First-principles data

Zr₀.₂₅V₀.₇₅N (space group No. 225), disordered solid solution by r2SCAN → mixing energy 27.9 meV atom⁻¹, regular-solution coefficient of the mixing energy 0.297 eV per shared site, calculated density 6.26 g/cm3, excess volume relative to Vegard's law 3.1 %
Ta1.5Ru0.5O5 (space group C2/c), random alloy by r2SCAN → mixing energy 29.0 meV atom⁻¹, regular-solution coefficient of the mixing energy 0.540 eV per shared site, net spin moment ms 0.00 μB per atom, calculated density 8.16 g/cm3, excess volume relative to Vegard's law 0.6 %
Mg0.875Ag0.125Te (space group P63mc), random alloy by r2SCAN+rVV10 → mixing energy 32.3 meV atom⁻¹, regular-solution coefficient of the mixing energy 0.591 eV per shared site, net spin moment ms 0.01 μB per atom, calculated density 4.07 g/cm3, excess volume relative to Vegard's law 0.7 %
Sr3Si0.25Ge0.75O (space group Pnma), random alloy by r2SCAN+rVV10 → mixing energy 0.0 meV atom⁻¹, regular-solution coefficient of the mixing energy 0.000 eV per shared site, calculated density 4.45 g/cm3, excess volume relative to Vegard's law 0.0 %
TaFeB (space group No. 140), disordered solid solution by r2SCAN → mixing energy 166.1 meV atom⁻¹, regular-solution coefficient of the mixing energy 0.996 eV per shared site, net spin moment ms 0.73 μB per atom, calculated density 11.82 g/cm3, excess volume relative to Vegard's law 3.3 %
Y₀.₂₅Fe₀.₇₅Pd₃ (space group No. 221), disordered solid solution by r2SCAN → mixing energy 29.5 meV atom⁻¹, regular-solution coefficient of the mixing energy 0.630 eV per shared site, net spin moment ms 0.83 μB per atom, calculated density 10.54 g/cm3, excess volume relative to Vegard's law 0.3 %
ZnGeP₁.₂₅As₀.₇₅ (space group No. 122), disordered solid solution by r2SCAN → mixing energy 5.4 meV atom⁻¹, regular-solution coefficient of the mixing energy 0.046 eV per shared site, calculated density 4.64 g/cm3, excess volume relative to Vegard's law -0.1 %
Ta₂.₅Mo₂.₅Si₃ (space group No. 140), disordered solid solution by r2SCAN → mixing energy -13.7 meV atom⁻¹, regular-solution coefficient of the mixing energy -0.088 eV per shared site, calculated density 10.75 g/cm3, excess volume relative to Vegard's law 0.0 %
Cu₂ZnGe₀.₁₂₅Sn₀.₈₇₅S₄ (space group No. 121), disordered solid solution by r2SCAN → mixing energy 1.3 meV atom⁻¹, regular-solution coefficient of the mixing energy 0.093 eV per shared site, calculated density 4.58 g/cm3, excess volume relative to Vegard's law 0.0 %
Ga₁.₅In₀.₅O₃ (space group No. 167), disordered solid solution by r2SCAN → mixing energy 35.1 meV atom⁻¹, regular-solution coefficient of the mixing energy 0.468 eV per shared site, calculated density 6.70 g/cm3, excess volume relative to Vegard's law 0.4 %
BaSi0.375Ge0.625O3 (space group P212121), random alloy by r2SCAN → mixing energy 2.9 meV atom⁻¹, regular-solution coefficient of the mixing energy 0.061 eV per shared site, calculated density 4.79 g/cm3, excess volume relative to Vegard's law 0.1 %
SrGdYO₄ (space group No. 62), disordered solid solution by r2SCAN → mixing energy 1.0 meV atom⁻¹, regular-solution coefficient of the mixing energy 0.014 eV per shared site, net spin moment ms 0.00 μB per atom, calculated density 6.34 g/cm3, excess volume relative to Vegard's law 0.0 %